When thermal ALD of TiAl on Al-terminated γ-TiAl(110) from Ti(N(CH3)2)3Cp, then AlCl3, then H2 (doses: 10 Pa for 2 s then 100 Pa for 10 s then 100 Pa for 10 s, with 5 s purges) is calculated with a mean-field microkinetic model on r2SCAN+rVV10//rev-vdW-DF2 (worse than guessing on published processes) (remark: this model missed its lab check; the model has no sink for the precursor's carbon, so any that stays limits growth; saturation is unsure, as dense layers rebuild the surface; the slab's lower magnetic state isn't used; no growth of TiAl, with solid TiC favoured; that may be false, as this functional puts deposition too far uphill; not yet steady), the net Al growth per cycle at 300 °C is -0.044 atoms/nm² and the net Ti growth per cycle at 300 °C is -0.044 atoms/nm².

We ran PBEsol (partly with r2SCAN force constants) + T-matrix and Boltzmann transport on interstitial Na in alpha-Al2O3 (R-3c) (charge +1, no free-carrier scattering, 1e20 defects/cm³, averaged over directions) (remark: the same calculation in r2SCAN missed its lab check on dopants that give free carriers; the defect's scattering is probably a little low) and found that its κL (300 K, boundary MFP 20 nm) is 10.9 W/m-K, its κL (300 K, boundary MFP 100 nm) is 17.8 W/m-K and its κL (300 K, boundary MFP 1000 nm) is 26.5 W/m-K.

We ran rev-vdW-DF2//r2SCAN+rVV10 on the etch step *AlCl + *Cl → AlCl2(g) (the Al is an adatom, and takes Cl from the terrace) on RuAl(110) with a terrace Cl coverage of 1.0 nm⁻² (surface unit cell of 1.00 nm²) (remark: not checked against measurements; a higher saddle may lie on the way; its electronic state is in doubt; r2SCAN+rVV10's magnetism here may be an artefact; the open-shell product is less sure) and found that its highest overall barrier between any state and a later state, with the desorption step counted is 3.68 eV.

We ran DFT-r2SCAN on an Au-on-Si substitution (Au_Si) in β-Si3N4 (ground-state configuration in each charge state) (remark: the spin is unsure; not checked against measurements) and found that its transition level ε(-1/-2) measured from the VBM is 1.92 eV, its pressure coefficient of the (-1/-2) transition level relative to the valence band maximum is 22 meV/GPa and its d[EC − ε(-1/-2)]/dP is -8 meV/GPa.